Computed values

formula; system; method; remark; result
adsorbed CHC(O)CO on Ir(100); -; rev-vdW-DF2; this method missed its lab check; formation energy referenced to gas-phase CH4, H2O and H2 3.88 eV
bare In0.5Ga0.5As(110); O atom (bonded to Ru, and to Ga and In of the surface) of intact adsorbed RuO4, coverage 0.69 per nm²; r²SCAN ΔSCF on r²SCAN+rVV10 geometries; "its lab check passed, but had no case like this; the alloy is an ordered stand-in; a bond of the surface opens; less sure, as electrons probably drifted into a level that the hole pulls down"; O 1s binding energy (referenced to the vacuum level of the adsorbate-free surface, calibrated to one measured line) 535.19 eV
amorphous indium gallium zinc oxide with an atomic ratio of In:Ga:Zn = 2:1:1; "O atom (bonded to 2 Ga and 1 Zn; 2.79 Å from the defect) at interstitial H (charge -1; as a hydroxyl; nearest metals Zn at 2.4 Å, Zn at 2.4 Å, Ga at 2.8 Å, In at 2.9 Å and Ga at 3.0 Å)"; r²SCAN; "not checked against measurements; a learned potential made the glass; it may ionize in a larger cell; metals trap two of the electrons, and in HSE06 such forms are almost never as stable as charge +1; without the cell's charged background, about 0.2 eV higher per unit of positive charge; with the core hole its sign may differ"; "initial-state oxygen 1s core-electron binding energy minus its mean value in the film without defects 0.29 eV; initial-state oxygen 1s core-electron binding energy minus that of the same atom without the defect -0.22 eV"
SiH3CH3* → SiH2CH3* + H* on Cl-precovered, Si-terminated Mo3Si(110) (8.9 Cl/nm²); slab cell with a surface area of 1.35 nm²; RPBE//rev-vdW-DF2; "not checked against measurements; the layer rearranges into a higher form than its reference, and a lower one may exist"; ΔE of reaction with adsorbates at infinite separation 1.62 eV
defect complex of an oxygen vacancy and an added hydrogen atom near the a-HfO2/a-SiO2 heterointerface; a-SiO2 side of interface 1, d = 5.5 Å; HSE06; "one site in one model; the passivant doesn't stay bonded at the defect; not checked against measurements"; H dissociation energy to interstitial H 4.0 Å into a-SiO2, EF at the VBM of a-HfO2 -1.18 eV
the reaction Ti(CH3)2Cp2* → Ti(cyclo[CCHCHCHCH])(CH3)2(Cp)* + H* on Si/Ti-terminated C54-TiSi2(131) (axes a < b < c); -; optB88-vdW//rev-vdW-DF2; "this method puts whole depositions too far uphill; an adsorbate's ring lies on the surface, and has nearly left its metal"; ΔE of reaction with adsorbates at infinite separation -0.01 eV
H-passivated Ge(001)-(2×1); "reaction Ga(CH3)3(g) + H* → Ga(CH3)2* + CH4(g) (exchange with a surface group; the two bonds swap partners) at a surface Sn atom next to Ge, in-plane supercell area 2.56 nm²"; rev-vdW-DF2//r²SCAN+rVV10; not checked against measurements; "energy barrier measured from the adsorbed state 0.69 eV; ETS relative to separated reactants 0.23 eV; reverse barrier from the adsorbed products 1.64 eV; overall barrier height, largest energy difference between any state and a later, higher one, counting desorption 0.69 eV"
the reaction CH3CH(CH3)OH* → CH3C(CH3)OH* + H* on Ru(0001) precovered with 1.9 (MeCp) per nm²; 1.59 nm² cell; rev-vdW-DF2; -; "dTS(C-H), breaking bond 1.48 Å; abs(ν_imag) at the TS, rigid slab 842 cm⁻¹; q_ads(TS), net Bader charge -0.14 e; ΔZPE‡ (forward) -0.17 eV"